Simulation summary

formula  case  theory  remark  result
gaseous WO2(OMe)2  name: dimethoxodioxotungsten  binary-encounter-Bethe (BEB) theory on Hartree-Fock orbitals with an ωB97M-V threshold  not checked against measurements; Hartree-Fock's electronic state may differ from DFT's  total electron ionization (EI) cross-section maximum 14.2 Å²; electron kinetic energy at the ionisation cross-section peak (E$_{peak}$) 92 eV
gaseous Y(iPr-fmd)2  name: bis(N,N'-diisopropylformamidinato)yttrium  binary-encounter-Bethe (BEB) theory on Hartree-Fock orbitals with an ωB97M-V threshold  not checked against measurements; Hartree-Fock's electronic state may differ from DFT's  total electron ionization (EI) cross-section maximum 47.7 Å²; electron kinetic energy at the ionisation cross-section peak (E$_{peak}$) 74 eV
gaseous Sr(allyl)2  name: bis(allyl)strontium  binary-encounter-Bethe (BEB) theory on Hartree-Fock orbitals with an ωB97M-V threshold  not checked against measurements  total electron ionization (EI) cross-section maximum 19.6 Å²; electron kinetic energy at the ionisation cross-section peak (E$_{peak}$) 64 eV
gaseous Cd(OH)  name: hydroxocadmium  binary-encounter-Bethe (BEB) theory on Hartree-Fock orbitals with an ωB97M-V threshold  not checked against measurements  total electron ionization (EI) cross-section maximum 6.23 Å²; electron kinetic energy at the ionisation cross-section peak (E$_{peak}$) 87 eV
gaseous IrBr2  name: iridium dibromide  binary-encounter-Bethe (BEB) theory on Hartree-Fock orbitals with an ωB97M-V threshold  not checked against measurements; Hartree-Fock's electronic state may differ from DFT's  total electron ionization (EI) cross-section maximum 12.4 Å²; electron kinetic energy at the ionisation cross-section peak (E$_{peak}$) 66 eV
gaseous HfCl2Br  name: bromodichlorohafnium  binary-encounter-Bethe (BEB) theory on Hartree-Fock orbitals with an ωB97M-V threshold  not checked against measurements; Hartree-Fock's electronic state may differ from DFT's  total electron ionization (EI) cross-section maximum 13.8 Å²; electron kinetic energy at the ionisation cross-section peak (E$_{peak}$) 67 eV
gaseous (CF3CO)2O  name: trifluoroacetic anhydride  binary-encounter-Bethe (BEB) theory on Hartree-Fock orbitals with an ωB97M-V threshold  -  total electron ionization (EI) cross-section maximum 13.8 Å²
gaseous ZnH(CF3)  name: hydrido(trifluoromethyl)zinc  binary-encounter-Bethe (BEB) theory on Hartree-Fock orbitals with an ωB97M-V threshold  not checked against measurements  total electron ionization (EI) cross-section maximum 7.28 Å²; electron kinetic energy at the ionisation cross-section peak (E$_{peak}$) 116 eV
gaseous HfCl2I  name: dichloroiodohafnium  binary-encounter-Bethe (BEB) theory on Hartree-Fock orbitals with an ωB97M-V threshold  not checked against measurements; Hartree-Fock's electronic state may differ from DFT's  total electron ionization (EI) cross-section maximum 15.1 Å²; electron kinetic energy at the ionisation cross-section peak (E$_{peak}$) 64 eV
gaseous Mo(tBu)Cl5  name: (tert-butyl)pentachloromolybdenum  binary-encounter-Bethe (BEB) theory on Hartree-Fock orbitals with an ωB97M-V threshold  not checked against measurements; Hartree-Fock's electronic state may differ from DFT's  total electron ionization (EI) cross-section maximum 29.3 Å²; electron kinetic energy at the ionisation cross-section peak (E$_{peak}$) 74 eV
gaseous SnCl2(CO)  name: carbonyldichlorotin  binary-encounter-Bethe (BEB) theory on Hartree-Fock orbitals with an ωB97M-V threshold  not checked against measurements  total electron ionization (EI) cross-section maximum 12.6 Å²; electron kinetic energy at the ionisation cross-section peak (E$_{peak}$) 69 eV
gaseous CoH  name: cobalt monohydride  binary-encounter-Bethe (BEB) theory on Hartree-Fock orbitals with an ωB97M-V threshold  not checked against measurements; Hartree-Fock's electronic state may differ from DFT's  total electron ionization (EI) cross-section maximum 4.08 Å²; electron kinetic energy at the ionisation cross-section peak (E$_{peak}$) 60 eV
gaseous CrO3  name: chromium trioxide  binary-encounter-Bethe (BEB) theory on Hartree-Fock orbitals with an ωB97M-V threshold  not checked against measurements; its ionization threshold is unsure; Hartree-Fock's electronic state may differ from DFT's  total electron ionization (EI) cross-section maximum 6.56 Å²; electron kinetic energy at the ionisation cross-section peak (E$_{peak}$) 106 eV
gaseous Ge(NH2)4  name: tetraaminogermane  binary-encounter-Bethe (BEB) theory on Hartree-Fock orbitals with an ωB97M-V threshold  not checked against measurements  total electron ionization (EI) cross-section maximum 13.4 Å²; electron kinetic energy at the ionisation cross-section peak (E$_{peak}$) 77 eV
gaseous ZnF(NH2)  name: amidofluorozinc  binary-encounter-Bethe (BEB) theory on Hartree-Fock orbitals with an ωB97M-V threshold  not checked against measurements  total electron ionization (EI) cross-section maximum 6.14 Å²; electron kinetic energy at the ionisation cross-section peak (E$_{peak}$) 100 eV
gaseous WO2(OH)2  name: dihydroxodioxotungsten  binary-encounter-Bethe (BEB) theory on Hartree-Fock orbitals with an ωB97M-V threshold  not checked against measurements; Hartree-Fock's electronic state may differ from DFT's  total electron ionization (EI) cross-section maximum 9.47 Å²; electron kinetic energy at the ionisation cross-section peak (E$_{peak}$) 100 eV
gaseous GeCl2(NCMe)  name: (acetonitrile)dichlorogermanium  binary-encounter-Bethe (BEB) theory on Hartree-Fock orbitals with an ωB97M-V threshold  not checked against measurements  total electron ionization (EI) cross-section maximum 15.9 Å²; electron kinetic energy at the ionisation cross-section peak (E$_{peak}$) 69 eV
gaseous RuF2Cl  name: chlorodifluororuthenium  binary-encounter-Bethe (BEB) theory on Hartree-Fock orbitals with an ωB97M-V threshold  not checked against measurements; Hartree-Fock's electronic state may differ from DFT's  total electron ionization (EI) cross-section maximum 8.78 Å²; electron kinetic energy at the ionisation cross-section peak (E$_{peak}$) 94 eV
gaseous Ru(PhEt)(C4H6)  name: (butadiene)(ethylbenzene)ruthenium  binary-encounter-Bethe (BEB) theory on Hartree-Fock orbitals with an ωB97M-V threshold  not checked against measurements; Hartree-Fock's electronic state may differ from DFT's  total electron ionization (EI) cross-section maximum 33.6 Å²; electron kinetic energy at the ionisation cross-section peak (E$_{peak}$) 74 eV
gaseous GaCl2(Me-amd)  name: dichloro(N,N'-dimethylacetamidinato)gallium  binary-encounter-Bethe (BEB) theory on Hartree-Fock orbitals with an ωB97M-V threshold  not checked against measurements  total electron ionization (EI) cross-section maximum 21.8 Å²; electron kinetic energy at the ionisation cross-section peak (E$_{peak}$) 77 eV
gaseous GaCl(NMe2)2  name: chlorobis(dimethylamido)gallium  binary-encounter-Bethe (BEB) theory on Hartree-Fock orbitals with an ωB97M-V threshold  not checked against measurements  total electron ionization (EI) cross-section maximum 20.8 Å²; electron kinetic energy at the ionisation cross-section peak (E$_{peak}$) 76 eV
gaseous PtMe(cod)  name: (1,5-cyclooctadiene)(methyl)platinum  binary-encounter-Bethe (BEB) theory on Hartree-Fock orbitals with an ωB97M-V threshold  not checked against measurements; Hartree-Fock's electronic state may differ from DFT's  total electron ionization (EI) cross-section maximum 28.4 Å²; electron kinetic energy at the ionisation cross-section peak (E$_{peak}$) 74 eV
gaseous InH2(NMe3)  name: dihydrido(trimethylamine)indium  binary-encounter-Bethe (BEB) theory on Hartree-Fock orbitals with an ωB97M-V threshold  not checked against measurements  total electron ionization (EI) cross-section maximum 15.3 Å²; electron kinetic energy at the ionisation cross-section peak (E$_{peak}$) 73 eV
gaseous RuCl3Br  name: bromotrichlororuthenium  binary-encounter-Bethe (BEB) theory on Hartree-Fock orbitals with an ωB97M-V threshold  not checked against measurements; Hartree-Fock's electronic state may differ from DFT's; a ground state's spin is unsure  total electron ionization (EI) cross-section maximum 16.9 Å²; electron kinetic energy at the ionisation cross-section peak (E$_{peak}$) 72 eV
gaseous AlH2I  name: dihydridoiodoaluminium  binary-encounter-Bethe (BEB) theory on Hartree-Fock orbitals with an ωB97M-V threshold  not checked against measurements  total electron ionization (EI) cross-section maximum 9.31 Å²; electron kinetic energy at the ionisation cross-section peak (E$_{peak}$) 53 eV
gaseous TaF5(C2H4)  name: (ethylene)pentafluorotantalum  binary-encounter-Bethe (BEB) theory on Hartree-Fock orbitals with an ωB97M-V threshold  not checked against measurements; Hartree-Fock's electronic state may differ from DFT's  total electron ionization (EI) cross-section maximum 12.0 Å²; electron kinetic energy at the ionisation cross-section peak (E$_{peak}$) 110 eV
gaseous Ru(C4H6)(CO)2  name: (butadiene)dicarbonylruthenium  binary-encounter-Bethe (BEB) theory on Hartree-Fock orbitals with an ωB97M-V threshold  not checked against measurements; Hartree-Fock's electronic state may differ from DFT's  total electron ionization (EI) cross-section maximum 19.6 Å²; electron kinetic energy at the ionisation cross-section peak (E$_{peak}$) 82 eV
gaseous GaHCl  name: chlorohydridogallium  binary-encounter-Bethe (BEB) theory on Hartree-Fock orbitals with an ωB97M-V threshold  not checked against measurements  total electron ionization (EI) cross-section maximum 6.81 Å²; electron kinetic energy at the ionisation cross-section peak (E$_{peak}$) 67 eV
gaseous RuOCl  name: chlorooxoruthenium  binary-encounter-Bethe (BEB) theory on Hartree-Fock orbitals with an ωB97M-V threshold  not checked against measurements; its ionization threshold is unsure; Hartree-Fock's electronic state may differ from DFT's; a ground state's spin is unsure  total electron ionization (EI) cross-section maximum 8.86 Å²; electron kinetic energy at the ionisation cross-section peak (E$_{peak}$) 82 eV
gaseous InCl3  name: indium trichloride  binary-encounter-Bethe (BEB) theory on Hartree-Fock orbitals with an ωB97M-V threshold  not checked against measurements  total electron ionization (EI) cross-section maximum 12.6 Å²; electron kinetic energy at the ionisation cross-section peak (E$_{peak}$) 73 eV
gaseous GeMe3(OSiMe3)  name: trimethyl(trimethylsiloxy)germane  binary-encounter-Bethe (BEB) theory on Hartree-Fock orbitals with an ωB97M-V threshold  not checked against measurements  total electron ionization (EI) cross-section maximum 24.8 Å²; electron kinetic energy at the ionisation cross-section peak (E$_{peak}$) 74 eV
gaseous HfMe(NMe2)  name: (dimethylamido)(methyl)hafnium  binary-encounter-Bethe (BEB) theory on Hartree-Fock orbitals with an ωB97M-V threshold  not checked against measurements; Hartree-Fock's electronic state may differ from DFT's; the spin-orbit correction may lower a closed shell slightly too much  total electron ionization (EI) cross-section maximum 16.5 Å²; electron kinetic energy at the ionisation cross-section peak (E$_{peak}$) 66 eV